Computed values

[HSE06 with r2SCAN's spin-orbit shift] ZrS3/antimonene bilayer: computed lower sheet's gap = 1.47 eV, computed upper sheet's gap = 2.01 eV
[r2SCAN+rVV10 with HSE06 band edges] SiO2 (101) (P41212) grown on palmierite-type Ba3P2O8 (0001): valence offset (film less substrate) = -3.46 eV, conduction offset (film less substrate) = -2.96 eV
[r2SCAN+rVV10] cubic BAs (111)B/cubic Tl2PtCl6 (111): work of separation = 0.879 J/m², shortest distance across = 1.83 Å, interface dipole = -0.430 eV
[DFT (r2SCAN)] HfTiC2 in R-3m: volume = 11 Å³/atom
[r2SCAN+rVV10] Fm-3m TiN(100) on Fm-3m CaSe(100): shortest distance across = 3.04 Å, interface dipole = 0.383 eV
[a dielectric-dependent hybrid with spin–orbit coupling] Ca0.5Pb0.5TiO3/YAl0.25In0.75O3 heterojunction, pseudomorphic on LSAT(001): hole barrier from the first layer into the second = 1.22 eV, computed first layer's gap = 2.20 eV, computed second layer's gap = 5.36 eV
[r2SCAN+rVV10 with HSE06 band edges] orthorhombic SiSe2 (100) grown on rhombohedral YOF (0001): valence offset (film less substrate) = 1.24 eV, conduction offset (film less substrate) = -2.77 eV
[HSE06 with spin–orbit coupling] In0.5Al0.5As/In0.25Ga0.75Sb heterojunction, pseudomorphic on InAs(110): electron barrier from the first layer into the second = 0.493 eV, hole barrier from the first layer into the second = -0.862 eV, computed first layer's gap = 0.816 eV, computed second layer's gap = 0.447 eV